DFT results

At the r²SCAN+U level, the (201) surface of Mg1 O8 Si2 V3 (Cmcm, orthorhombic) shows an ionization energy of 4.7 eV.

At the GGA-PBEsol level, Mg1 Mo1 N6 W2 (R3m, rhombohedral) shows a shear modulus of 220 GPa and a Young's modulus of 536 GPa.

At the r²SCAN level, C1 Ta3 (P6322, hexagonal) shows a magnetic moment of 0.0 μB per atom.

According to r²SCAN+rVV10, Hf3 P4 (Amm2, orthorhombic) has a formation energy of -1.2 eV per atom.

According to r²SCAN, C5A3 (C5A3) has a magnetic moment of 0.0 μB per atom.

According to r²SCAN+U, Al1 Co1 Cu4 F24 Sc2 (P2/m, monoclinic) (remark: the magnetic order is undecided) has a largest atomic moment of 3.14 μB, a magnetisation of 0.09 T and a lead of parallel spins over the best other order of -58.4 meV per magnetic atom.

According to r²SCAN+U, Cd4 Cu1 O5 (P-1, triclinic) has a volume of 12 Å³ per atom.

According to r²SCAN, Fe1 Mn1 Si5 (P-1, triclinic) has a formation energy of -0.2 eV per atom.